Computed values

| Crystal | Space group | System | Theory | Remark | Result | experiment |
|---|---|---|---|---|---|---|
| iron indium selenide (FeIn2Se4) | I-42m, tetragonal | - | r2SCAN+rVV10 | - | density of states N(E) averaged over approximately EF ± 0.2 eV 0.083 states/eV per atom; DOS spin polarization near EF -99.99 %; max. atomic spin moment ms 3.436 Bohr magnetons | - |
| GaIn3PSb3(11-20) slab | R3m, rhombohedral | film 4.4 angstroms in thickness | GGA-PBEsol | - | surface energy γ 0.4 J m-2 | - |
| Ni4RhHf | F-43m, cubic | Au_Rh defect, site fraction 1/4 | GGA-PBEsol | - | cell length a 6.668 Å; average distance from the dopant site to its 16 nearest neighbors 2.817 Å; volume change per atom 0.901 % | - |
| Sc4Ga2O | - | (100) film, about 8 Å thick (on the ordered crystal's own axes), with Y for the outermost Sc | GGA-PBEsol | - | E_vac − EF 3.2 eV | - |
| Ag4Sc3Ge2 | P31m, trigonal | Vac_Ge⁰ defect, 27-atom simulation cell | r2SCAN+rVV10 | - | density of states N(E) averaged over approximately EF ± 0.4 eV 0.498 states/eV per atom | - |
| MoWS4 | Cm, monoclinic | two-dimensional structure, 2-layer slab | LDA | - | cleavage energy Ecl 0.3 J m-2 | - |
| Ga2NiRuLa | P4/nmm, tetragonal | Ru_Ga⁰ defect (5-fold site), 30-atom cell, chemical potentials of the pure elements | BEEF-vdW | doubtful: it includes the strain energy of another functional's geometry | formation energy 1.6 eV | - |
| GeAl2O4 | Ama2, orthorhombic | Vac_Ge⁰ defect, 42-atom simulation cell | HSE | - | theoretical widest DOS gap near the Fermi level EF 3.651 eV; theoretical highest occupied to lowest unoccupied eigenvalue gap 1.806 eV; total magnetic moment per cell 0.000 Bohr magnetons; max. atomic spin moment ms 0.178 Bohr magnetons | - |
| CsLiCd3O4 | Cm | - | GGA-PBEsol | - | effective mass of electrons 0.23 m_e | - |
| AlGa2Ag3Se6 | I-4, tetragonal | - | PET-OMat-S (machine-learned potential) | - | elastic stiffness constant C44 22.69 GPa; Poisson's ratio from the Hill-averaged bulk and shear moduli 0.348 | - |
| HgCd2Mg3S6 | P3m1, trigonal | Au_Hg defect, site fraction 1/4 | M06-SX | doubtful | theoretical widest DOS gap near the Fermi level EF 1.627 eV; total magnetic moment per cell 0.000 Bohr magnetons; max. atomic spin moment ms 0.000 Bohr magnetons | - |
| RhAu4 | I4/m | (110) surface, 13.5 Å film | HSE | - | theoretical energy band gap 0.0 eV | - |
| AgCo4WNb2 | Pmmm, orthorhombic | - | r²SCAN | - | average volume per atom 13 Å^3/atom | - |
| TaRh3Co3Al | Amm2 | - | HSE | doubtful: the cell may not be fully relaxed | density of states N(E) averaged over approximately EF ± 0.4 eV 0.556 states/eV per atom | - |
| lead selenide (PbSe) | P63/mmc, hexagonal | (10-10) surface, film 14.6 angstroms in thickness | GGA-PBEsol | - | EA 4.5 eV | PbSe (Fm-3m): electron affinity = 4.2 eV |
| SnPb2MgS4 | P-1, triclinic | - | HISS | - | theoretical widest DOS gap near the Fermi level EF 1.021 eV; theoretical highest occupied to lowest unoccupied eigenvalue gap 1.021 eV | - |